DFT results

According to r2SCAN, cubic K₂PuHfO₆ (Fm3̄m) has a conduction-band effective mass of 12.00 m₀.
At the r²SCAN+rVV10 level, tetragonal CuGa₂Te₄ (P4̄2m) shows a plasma energy ħω_p of 2.85 eV, a Fermi velocity v_F (rms) of 4.24 ×10⁵ m/s, a λ × ρ_0 of 26.9 ×10⁻¹⁶ Ω m², a minimum plasma frequency of 2.22 eV, a maximum plasma frequency of 3.11 eV and a product of bulk resistivity and mean free path (ρ_0λ) along the optimal axis of 23.5 ×10⁻¹⁶ Ω m².
According to r2SCAN, beta-zinc tetraborate has a ∂E_g/∂p of 42.8 meV/GPa, a calculated band gap volume deformation potential of -10.1 eV, a calculated volume deformation potential of the minimum direct band gap of -10.5 eV and an incompressibility K of 237 GPa.
According to r2SCAN, hexagonal Sc₆NiGe₂ (P6̄2m) has a D(E_F) of 0.66 per eV per atom.